First-principles data

Task: estimate the rev-vdW-DF2 result for NO adsorbed on the Mo(110) surface precovered with 10.7 × 10^14 O atoms/cm² (in-plane cell area 1.12 nm²) (remark: the layer rearranges into a higher form than its reference, and a lower one may exist; the layer has a lower arrangement that the search missed).
Answer: shortest bond from adsorbate N to surface Mo 2.02 Å, shortest bond from adsorbate O to surface Mo 2.16 Å and N-O bond length within the adsorbate 1.40 Å